First-principles data

Crystal	Symmetry	Case	Method	Smallest ħω of the three localized Cl modes in a rigid host lattice [meV]	Second-lowest of the three local vibrational mode energies of Cl (host atoms fixed) [meV]	Highest Cl vibrational frequency ħω in the rigid-lattice approximation [meV]
CuAl2	I4/mcm	Cl trapped at a vacancy of Cu, Cl next to 4 Al and 2 Cu, one Al atom moved from its own site to a site of Cu	r2SCAN meta-GGA	22	24	28
Ru-Al compound Ru2Al3	No. 139	Cl interstitial (Cl_i), lowest-energy site, Cl coordinated by 2 Al and 4 Ru	r2SCAN meta-GGA	43	45	48
TaC (tantalum carbide)	No. 225	V_Ta–Cl complex, Cl environment: 5 Ta + 9 C, off-lattice host C	r2SCAN meta-GGA	28	43	43
TaN (tantalum nitride)	No. 189	Cl_i migration, kick-out configuration with Cl in place of N at the energy minimum, taken at the highest saddle for 3D migration, with 4 Ta and 6 N around Cl and host N away from the lattice positions	r2SCAN meta-GGA	49	63	69